DFT results

According to TM, the ZrGa2Al3 (001) surface (No. 15) (15.6 Å thick) (remark: doubtful: it includes the strain energy of another functional's geometry) has a surface energy per unit area of 1.15 J m-2.

At the DFT-r2SCAN level, Cd2Zn6Se5STe2 (No. 8) shows a heat of formation of -0.73 eV/atom.

At the DFT-r2SCAN level, the (10-10) surface of FeCo8Ni3 (P-31m) (3.7 Å film) shows a surface energy per unit area of 2.57 J m-2.

At the HSEsol level, Zn4Al3 (No. 176) shows a calculated energy band gap of 0.00 eV.

At the DFT-HSE06 level, the MgZrPd2 (110) surface (No. 123) (4.5 Å thick) shows a D(E) averaged from about 0.2 eV below to about 0.2 eV above EF of 0.426 states/eV per atom.

At the r2SCAN+SOC level, the (11-20) surface of SrPdTe (P-6m2) (6.9 Å film) (remark: doubtful: it includes the strain energy of another functional's geometry) shows a surface energy per unit area of 0.72 J m-2.

According to DFT-HSE06, the Ca2NiC2 (010) surface (No. 164) (8.9 Å thick) has a calculated energy band gap of 0.00 eV.

According to BEEF-vdW, the Ta2NbRu2Cu (110) surface (No. 99) (8.5 Å thick) (remark: doubtful: it includes the strain energy of another functional's geometry) has a surface energy per unit area of 2.18 J m-2.

At the HSE03 level, Sc5Hf3N8 (No. 166) shows a D(E) averaged from about 0.4 eV below to about 0.4 eV above EF of 0.168 states/eV per atom.

According to DFT (LDA), a neutral Sc-site vacancy in Sc3IrO6 (No. 148) (40-atom host supercell) has a total magnetic moment per cell of 3 Bohr magnetons and a max. atomic spin moment ms of 0.551 Bohr magnetons.

At the DFT-r2SCAN level, In replacing Cd (site 6 of 7) in Cd7S2Te5 (No. 160) (1 in every 21 substituted) shows an a-axis length of 4.515 Å, a lattice parameter c of 77.43 Å, a doped-site bond distance d_avg, averaged over the 4 nearest neighbours of 2.781 Å and an atomic volume change ΔΩ/Ω0 of 0.915 %.

According to DFT-PBEsol, Sn replacing Ga (site 2 of 2) in Ga3Al4BN8 (No. 8) (1 in every 12 substituted) has a substitution energy of 3.43 eV.

At the DFT-r2SCAN level, the Nb4O5 (001) surface (No. 137) (7.2 Å thick) shows a calculated energy band gap of 0.00 eV.

At the rev-vdW-DF2 level, the ordered Ga0.5Al0.5Sb (100) surface (No. 29) (15.0 Å thick) shows a calculated smallest valence-to-conduction band gap at the same k-point of 0.290 eV.

According to r2SCAN+rVV10, F replacing O (next to 4 V) in V2Si2O7 (No. 227) (1 in every 28 substituted) (remark: doubtful: it includes the strain energy of another functional's geometry) has a substitution energy of 1.25 eV.

At the r2SCAN+rVV10 level, Sb replacing Ge in VWGeSi3 (No. 99) (1 in every 4 substituted) shows a D(E) averaged from about 0.4 eV below to about 0.4 eV above EF of 0.287 states/eV per atom.